With r2SCAN+rVV10 with HSE06 band edges, we obtain for lithium at an interstitial site in monoclinic BiSbTe₃ [No. 10] (ordered alloy, at the chemical-potential limit that minimizes the defect formation energy, μ_Li = -1.66 eV referenced to the element) (remark: an unsure finite-size correction; a lower state may be missing; not checked against measurements) a defect formation energy of the +1 charge state for EF at the valence band edge of 0.07 eV and a defect formation energy E^f for a mid-gap Fermi level of 0.38 eV. Calculations on cubic SrTiO₃ (Pm-3m) containing 6.2×10²⁰ cm⁻³ substitutional Nb on Ti sites (3.7% site fraction) (periodically repeated neutral dopants, lattice constants fixed at the undoped r2SCAN values, no SOC) with r2SCAN meta-GGA (remark: not checked against measurements; forms that distort the whole host were lower) yield a no. of mobile electrons per dopant atom of 1.